DFT results

TASK run on Ta2WAlC2 (P3m1), neutral W vacancy (6-fold site), 48-atom cell finished: density of states within about 0.4 eV of the Fermi level = 0.239 states/eV per atom
rev-vdW-DF2 run on ReMoS₂Se₂ (Pm, #6), ultrathin sheet, number of layers: 2 finished: work function = 4.52 eV
PET-OMat-S+D3(BJ) (machine-learned potential) run on In5AlP4Sb2 (P3m1), Sn substituting for Sb (site 1 of 2), 1 in 6 finished: substitution energy = 0.28 eV
PBEsol run on (100) InCuAg₂Se₄ surface (I-42m, #121), 3.6 Å thin film finished: electron affinity = 5.56 eV
r²SCAN run on (100) ThLa₂CaN₄ surface (I4/mmm, #139), 5.1 Å thin film finished: ionization potential = 2.64 eV
PBEsol run on ScRhCu2 (I4/mmm), (100) surface, 5.5 Å film finished: work function = 4.21 eV
r²SCAN run on CuTa₄Te₄Se₄ (I-4m2, #119), neutral boron interstitial, vs. pure elements, 26 atoms/cell finished: formation energy = 1.46 eV
PBEsol run on chalcopyrite CGSe finished: formation energy = -0.46 eV per atom [expt.: formation enthalpy = -316.6 kJ/mol]
vdW-DF-cx run on PbClI (P3m1, #156) finished: computed smallest direct gap = 2.638 eV
PBEsol run on Co₄Fe (I4/m, #87) finished: formation energy = 0.06 eV per atom
r²SCAN run on SnAg₂BeS₄ (I-4, #82) finished: formation energy = -0.57 eV per atom
HSE06 run on (10-10) Au₆GeBi₂ surface (P-3m1, #164), 10.1 Å thin film finished: computed band gap = 0.00 eV
LDA run on stannite SnHgCu₂S₄, tin-site selenium, site fraction 1/5 (remark: doubtful: it includes the strain energy of another functional's geometry) finished: substitution energy = 2.34 eV
r²SCAN run on Al₈Au₄Ca (I4/mmm, #139) (remark: doubtful) finished: lattice constant c = 5.619 Å
PBEsol run on (111) Bi₂Mg₆N surface (Fm-3m, #225), 10.4 Å thin film finished: work function = 3.60 eV
PBEsol run on (110) LaMg₈ surface (I4/mmm, #139), 20.3 Å thin film finished: density of states within about 0.2 eV of the Fermi level = 0.553 states/eV per atom
LDA run on AlInS₃ (Cmc2₁, #36), ultrathin sheet, layer number N = 1 finished: electron affinity = 4.83 eV
r²SCAN run on dilithium peroxide (LiO) (P4₂/mnm, #136), lithium-site potassium, site fraction 1/16 (remark: doubtful: the cell isn't fully relaxed) finished: substitution energy = 1.61 eV
MS-B86bl run on (110) NiMgSi surface (Pnma, #62), 10.1 Å thin film finished: density of states within about 0.2 eV of the Fermi level = 0.456 states/eV per atom
SCAN+rVV10 run on Mn2IrAl (F-43m) finished: density of states within about 0.4 eV of the Fermi level = 0.418 states/eV per atom, largest spin moment on one atom = 3.912 μB
PET-OMat-S (machine-learned potential) run on In8As7Sb (R3), N substituting for As (site 2 of 3), 1 in 14 finished: substitution energy = 1.33 eV
r²SCAN run on (11-20) Ge₃Si₂C surface (P3m1, #156), 3.7 Å thin film finished: electron affinity = 4.33 eV
PBEsol run on ordered W₀.₂₅Mo₀.₇₅S₀.₅Se₁.₅ (Pm, #6), molybdenum-site chromium (site 2 of 3), site fraction 1/6 (remark: doubtful: it includes the strain energy of another functional's geometry) finished: substitution energy = 0.68 eV
PET-OMAD-S (machine-learned potential) run on Rh₃Mg₂Si (Cmmm, #65), neutral magnesium monovacancy (next to 4 Mg, 8 Rh and 2 Si), vs. pure elements, 36 atoms/cell finished: formation energy = 2.63 eV
r²SCAN run on Cd₇S₂Te₅ (R3m, #160), neutral cadmium monovacancy (site 3 of 7), vs. pure elements, 42 atoms/cell finished: formation energy = 2.74 eV
r²SCAN run on Au₂Hg₂Pt₄Zr (Imm2, #44) finished: formation energy = -0.21 eV per atom
PBEsol+DMFT run on FeTl₂LiF₆ (Fm-3m, #225), neutral helium interstitial, 30-atom supercell finished: largest lasting moment of a d shell in the paramagnet = 4.819 μB, largest instantaneous moment of a d shell = 4.836 μB
HISS run on ScFeSi (I4/mmm), (100) surface, 7.7 Å film finished: density of states within about 0.2 eV of the Fermi level = 0.320 states/eV per atom, spin polarisation near the Fermi level = -34.17 %, largest spin moment on one atom = 2.695 μB
HSE06 run on potassium tetraiodoaurate(III) (KAuI₄) (P2₁/c, #14), (001) surface plane, 20.3 Å thin film finished: surface energy = 0.08 J/m²
r²SCAN run on Ga₈Pt₆Ge (R-3, #148) finished: density of states within about 0.4 eV of the Fermi level = 0.196 states/eV per atom
WC run on silver antimony disulfide (AgSbS₂) (P4mm, #99), (100) surface plane, 11.0 Å thin film finished: electron affinity = 4.11 eV
r²SCAN run on Ru₂TaTi₃ (P4/mmm, #123) finished: lattice constant a = 3.073 Å, lattice constant c = 9.793 Å, density = 9.456 g/cm³, mean distance to the nearest neighbour = 2.683 Å, shortest distance between two atoms = 2.646 Å